Simulation summary

r2SCAN ΔSCF on r2SCAN+rVV10 geometries run on dried amorphous SiO2, with strained, exposed Si and 1.4 free OH per nm², surface Si atom (bonded to H and 3 O; 1.5 Å below the adsorbate-free surface's top heavy atom) beside reacted SiH4 (split into SiH3 (on O) and H (on Si)), coverage 0.69 per nm² (remark: its lab check passed, but had no case like this; one small patch, and a learned potential made the glass; the surface is metastable, as it has a lower form; other products may be lower) finished: Si 2p3/2 core-level binding energy (CLBE, from the surface's pre-adsorption vacuum level, aligned to one measured peak) = 108.69 eV, Si 2p3/2 BE shift from the substrate signal = -0.12 eV, initial-state component of the Si 2p3/2 binding energy shift with respect to the substrate line = -0.07 eV, relaxation contribution to the Si 2p3/2 chemical shift with respect to the substrate peak = -0.05 eV
r2SCAN ΔSCF on r2SCAN+rVV10 geometries run on clean NiSi(010) surface (indexed in Pnma with b as the shortest axis), surface Si atom (bonded to 4 Ni and Si, and to C of the adsorbate; 0.2 Å above the adsorbate-free surface's top heavy atom) beside intact adsorbed acetone, coverage 0.89 × 10¹⁴ cm⁻² (remark: its lab check passed, but had no case like this; the thin slab distorts; the surface is metastable, as it has a lower form) finished: Si 2p3/2 BE (vs. EF, one-point calibration to experiment) = 99.20 eV, Si 2p3/2 BE shift from the substrate signal = -0.37 eV, initial-state component of the Si 2p3/2 binding energy shift with respect to the substrate line = -0.43 eV, relaxation contribution to the Si 2p3/2 chemical shift with respect to the substrate peak = 0.06 eV
r2SCAN ΔSCF on r2SCAN+rVV10 geometries run on amorphous Al2O3 with 7.2 OH per nm², Si atom (bonded to O and 3 C) of intact adsorbed SiMe3(OH), coverage 0.90 per nm² (remark: its lab check passed, but had no case like this; one small patch, and a learned potential made the glass; the surface is metastable, as it has a lower form) finished: Si 2p3/2 core-level binding energy (CLBE, from the surface's pre-adsorption vacuum level, aligned to one measured peak) = 107.09 eV
r2SCAN ΔSCF on r2SCAN+rVV10 geometries run on bare β-Si3N4(10-10), surface Si atom (bonded to 3 N, and to Cl of the adsorbate; 0.4 Å above the adsorbate-free surface's top heavy atom; Si-N 1.68 to 1.74 Å, Si-adsorbate Cl 2.21 Å) beside reacted HfCl4 (split into Cl2Hf (on N and Si) and 2 × Cl (on Si)), coverage 0.76 per nm² (remark: its lab check passed, but had no case like this; other products may be lower) finished: Si 2p3/2 core-level binding energy (CLBE, from the surface's pre-adsorption vacuum level, aligned to one measured peak) = 108.57 eV, Si 2p3/2 BE shift from the substrate signal = 1.18 eV, initial-state component of the Si 2p3/2 binding energy shift with respect to the substrate line = 1.19 eV, relaxation contribution to the Si 2p3/2 chemical shift with respect to the substrate peak = -0.01 eV
r2SCAN ΔSCF on r2SCAN+rVV10 geometries run on Si(100)-(2×1), with one OH and one H on each dimer, and every OH on the same side of the row, surface Si atom (bonded to H and 2 Si, and to C of the adsorbate; 1.4 Å below the adsorbate-free surface's top heavy atom) beside reacted CF3COOH (inserted into a surface Si-Si bond), coverage 0.85 per nm² (remark: other products may be lower) finished: Si 2p3/2 core-level binding energy (CLBE, from the surface's pre-adsorption vacuum level, aligned to one measured peak) = 104.22 eV, Si 2p3/2 BE shift from the substrate signal = 0.65 eV, initial-state component of the Si 2p3/2 binding energy shift with respect to the substrate line = 0.17 eV, relaxation contribution to the Si 2p3/2 chemical shift with respect to the substrate peak = 0.48 eV
r2SCAN ΔSCF on r2SCAN+rVV10 geometries run on RuAl(110) (clean surface), Si atom (in C2H7NSi; bonded to H and N, and to 2 Ru and Al of the surface) of reacted SiH3(NMe2) (split into C2H7NSi (on Al and Ru) and 2 × H (on Ru)), coverage 1.00 × 10¹⁴ cm⁻² (remark: its lab check passed, but had no case like this; other products may be lower) finished: Si 2p3/2 BE (vs. EF, one-point calibration to experiment) = 99.24 eV
RPBE ΔSCF on r2SCAN+rVV10 geometries run on (111) surface of iridium with 25% of its fcc hollows occupied by oxygen in a 2×2 superstructure, Si atom (in C4H12NSi; bonded to N and 2 C, and to O of the surface) of reacted SiMe3(NMe2) (split into C4H12NSi (on Ir and O) and CH3 (on O)), coverage 0.98 × 10¹⁴ cm⁻² (remark: its lab check passed, but had no case like this; other products may be lower) finished: Si 2p3/2 BE (vs. EF, one-point calibration to experiment) = 101.65 eV
r2SCAN ΔSCF on r2SCAN+rVV10 geometries run on clean W(110), Si atom (in SiH; bonded to H, and to 4 W of the surface) of reacted SiH2I2 (split into SiH2 (on W) and 2 × I (on W)), coverage 0.88 × 10¹⁴ cm⁻² (remark: its lab check passed, but had no case like this; other products may be lower) finished: Si 2p3/2 BE (vs. EF, one-point calibration to experiment) = 99.41 eV